First-principles data

Cs2KVF6 (R-3m)
functional: r2SCAN+U
gap slope with pressure: -10.3 meV/GPa
calculated gap slope with log volume: 0.42 eV
calculated least direct gap slope with log volume: 0.30 eV
log moment slope with log volume: 0.02
hydrostatic bulk modulus: 40.2 GPa

Cs2Pt3Se4 (Fmmm)
functional: r2SCAN+rVV10
gap slope with pressure: -47.1 meV/GPa
calculated gap slope with log volume: 1.12 eV
calculated least direct gap slope with log volume: 2.39 eV
hydrostatic bulk modulus: 23.8 GPa

Ca2SnTe3 (Immm)
functional: r2SCAN+rVV10
gap slope with pressure: -31.8 meV/GPa
calculated gap slope with log volume: 1.37 eV
calculated least direct gap slope with log volume: 0.79 eV
hydrostatic bulk modulus: 43.1 GPa

ordered BaTe0.2S0.8 (C2/m)
functional: r2SCAN+rVV10
gap slope with pressure: -51.6 meV/GPa
calculated gap slope with log volume: 2.18 eV
calculated least direct gap slope with log volume: 2.11 eV
hydrostatic bulk modulus: 42.2 GPa

BiTiRuO6 (P312)
functional: DFT-r2SCAN
gap slope with pressure: -38.2 meV/GPa
calculated gap slope with log volume: 5.48 eV
calculated least direct gap slope with log volume: 5.48 eV
log moment slope with log volume: 0.28
hydrostatic bulk modulus: 143 GPa

Ag2ZrS3 (C2/m)
functional: DFT-r2SCAN
gap slope with pressure: -69.1 meV/GPa
calculated gap slope with log volume: 1.74 eV
calculated least direct gap slope with log volume: 1.28 eV
hydrostatic bulk modulus: 25.2 GPa

YMnTeO6 (C2/c)
functional: r2SCAN+U
gap slope with pressure: -0.2 meV/GPa
calculated gap slope with log volume: 0.03 eV
calculated least direct gap slope with log volume: 0.06 eV
log moment slope with log volume: 0.19
hydrostatic bulk modulus: 147 GPa

Zr2O(AsO4)2 (Cmce)
functional: DFT-r2SCAN
gap slope with pressure: 32.5 meV/GPa
calculated gap slope with log volume: -4.45 eV
calculated least direct gap slope with log volume: -4.44 eV
hydrostatic bulk modulus: 137 GPa

Ge4Se9 (Pca21)
functional: r2SCAN+rVV10
gap slope with pressure: -109 meV/GPa
calculated gap slope with log volume: 1.31 eV
calculated least direct gap slope with log volume: 1.31 eV
hydrostatic bulk modulus: 12.0 GPa

K2Se2O7 (C2/c)
functional: DFT-r2SCAN
gap slope with pressure: 38.4 meV/GPa
calculated gap slope with log volume: -1.01 eV
calculated least direct gap slope with log volume: -1.32 eV
hydrostatic bulk modulus: 26.3 GPa

BaNbVO6 (P3)
functional: DFT-r2SCAN
gap slope with pressure: -11.8 meV/GPa
calculated gap slope with log volume: 0.95 eV
calculated least direct gap slope with log volume: 0.64 eV
hydrostatic bulk modulus: 79.9 GPa

SrAg2SnSe2S2 (C2)
functional: r2SCAN+rVV10
gap slope with pressure: -49.5 meV/GPa
calculated gap slope with log volume: 1.97 eV
calculated least direct gap slope with log volume: 1.67 eV
hydrostatic bulk modulus: 39.8 GPa